[WC] InGaAlP3 (space group P3m1), +2% biaxial strain in the (0001) plane: mh* (harmonic average over directions) = 0.209 m_0
[AM05] monoclinic Mg₃Cd₃S₄Se₂ (space group Cm): mh* (harmonic average over directions) = 0.497 m_0
[DFT (PBEsol)] monoclinic In₃Al₃P₄As₂ (space group Cm), ε_biax = -0.8% in the (010) plane: mh* (harmonic average over directions) = 0.306 m_0, strain energy Es = 1.303 meV/atom, average in-plane stress (tensile positive) = -1.093 GPa
[DFT (PBEsol)] AlIn₄GaTe₃Se₃, freestanding sheet, in-plane strain: +1.5%, biaxial (remark: doubtful): mh* (harmonic average over directions) = 2.684 m_0
[DFT (r2SCAN)] monoclinic In₂GaAl₃Sb₃As₃ (space group Cm) (remark: doubtful: the gap is so narrow that the bands may be inverted): mh* (harmonic average over directions) = 0.112 m_0
[GLLB-SC] cubic barium zinc tungstate (space group Fm3̄m), uniaxially strained by -2.4% along [110] (remark: doubtful): mh* (harmonic average over directions) = 0.871 m_0
[DFT (PBE)] monoclinic AgCu₅I₆ (space group Pm), uniaxially strained by +1.5% along [010], zero transverse strain: mh* (harmonic average over directions) = 0.444 m_0, strain energy Es = 1.057 meV/atom, uniaxial tensile stress (negative in compression) = 0.831 GPa
[DFT (PBEsol)] tetragonal Sr₂PbTiO₆ (space group I4/m) (remark: doubtful): mh* (harmonic average over directions) = 2.285 m_0
[PBE+U] NbVO5 (space group Cm), +2.25% shear strain between [010] and [100]: mh* (harmonic average over directions) = 2.105 m_0, strain energy Es = 0.543 meV/atom, shearing stress = 0.518 GPa
[GFN1-xTB (tight binding)] monoclinic Ge₅Si₉ (space group C2): mh* (harmonic average over directions) = 0.239 m_0
[DFT (PBE)] trigonal lanthanum lutetium oxide (space group P3m1) (remark: doubtful): mh* (harmonic average over directions) = 2.168 m_0
[DFT (r2SCAN)] cubic STO, (001) biaxial strain, ε∥ = +1.5%, ε⊥ = 0 (remark: doubtful): mh* (harmonic average over directions) = 1.217 m_0
[DFT-LDA] hexagonal caesium selenide (space group P6₃/mmc), under 2 GPa pressure (remark: doubtful): mh* (harmonic average over directions) = 0.660 m_0
[DFT (PBE)] orthorhombic ordered Sn₀.₅Ge₀.₅O₂ (space group Cmmm): mh* (harmonic average over directions) = 1.418 m_0
[PBE+D3] monoclinic In₂Al₈P₅Sb₅ (space group Cm), uniaxially strained by +4.5% along [010], zero transverse strain: mh* (harmonic average over directions) = 0.342 m_0
[MS2] rhombohedral Ga₂CS (space group R3m), uniaxially strained by -1% along [0001]: mh* (harmonic average over directions) = 0.283 m_0, strain energy Es = 0.876 meV/atom, uniaxial tensile stress (negative in compression) = -1.469 GPa
[DFT (r2SCAN)] trigonal Cd₅MnS₅Se (space group P3m1), under 0.5 GPa pressure: mh* (harmonic average over directions) = 0.489 m_0, largest local magnetic moment (spin contribution) = 4.332 μB
[DFT (PBE)] orthorhombic ordered In₀.₅Sc₀.₅N (space group Pna2₁) (remark: doubtful): mh* (harmonic average over directions) = 2.946 m_0
[vdW-DF-cx] ScGaO3 (space group R32) (remark: doubtful): mh* (harmonic average over directions) = 1.432 m_0
[DFT (PBEsol)] 8H-silicon carbide, ε_biax = +1.5% in the (101̄0) plane: mh* (harmonic average over directions) = 0.625 m_0, strain energy Es = 7.680 meV/atom, average in-plane stress (tensile positive) = 7.806 GPa [experiment: unstrained SiC (4H, P63mc): hole mass 1 m_e (300 K)]
[DFT (PBE)] MgScGaSnN4 (space group Pm): mh* (harmonic average over directions) = 0.715 m_0
[AM05] InGa4P3As2 (space group R3m): mh* (harmonic average over directions) = 0.140 m_0
[AM05] rhombohedral Rb₂Sn₂O₃ (space group R3̄m), ε_biax = -0.5% in the (0001) plane (remark: doubtful: the differences between the cells may be largely numerical noise or rounding): mh* (harmonic average over directions) = 0.247 m_0
[revPBE] triclinic ordered Si₁.₂₅Ge₁.₇₅N₄ (space group P1) (remark: doubtful): mh* (harmonic average over directions) = 1.454 m_0
[rev-vdW-DF2] rhombohedral arsenic(III) iodide (space group R3̄): mh* (harmonic average over directions) = 0.952 m_0
[DFT (PBEsol)] hexagonal Na₃Ba₃BiP₂ (space group P6̄), +1.8% shear deformation between [0001] and [112̄0]: mh* (harmonic average over directions) = 0.225 m_0, strain energy Es = 0.744 meV/atom, shearing stress = 0.437 GPa
[DFT (PBEsol)] orthorhombic BaSrHfTiO₆ (space group Pmmm), ε_biax = -1% in the (100) plane (remark: doubtful): mh* (harmonic average over directions) = 1.263 m_0
[DFT (r2SCAN)] trigonal GaAl₂As₂Sb (space group P3m1): mh* (harmonic average over directions) = 0.190 m_0, GH = 39.83 GPa, E_Hill = 99.34 GPa, elastic constant C11 = 123.6 GPa, elastic constant C12 = 37.39 GPa
[DFT (r2SCAN)] rhombohedral LuCuO₂ (space group R3̄m), under 1.5 GPa pressure (remark: doubtful): mh* (harmonic average over directions) = 2.106 m_0
[DFT (PBE)] ScBiAl2O6 (space group R3), -0.8% uniaxial strain along [0001]: mh* (harmonic average over directions) = 1.678 m_0, strain energy Es = 0.539 meV/atom, uniaxial tensile stress (negative in compression) = -1.678 GPa
[GFN1-xTB (tight binding)] rhombohedral B₆N₅As (space group R32), under 4.5 GPa pressure: mh* (harmonic average over directions) = 0.737 m_0
[DFT (PBEsol)] rhombohedral LaYAl₂O₆ (space group R32) (remark: doubtful): mh* (harmonic average over directions) = 0.988 m_0